Formula  System  Method  Remark  Transition-state energy referenced to the vapor-phase reactant [eV]
the reaction HCOOH* → HCO* + OH* on Ru(0001) precovered with 4.9 C2H5 per nm²  1.02 nm² cell  RPBE//rev-vdW-DF2  the layer has a lower arrangement that the search missed; the search may have missed a lower arrangement of the layer; any barrier to entering the layer is left out  1.04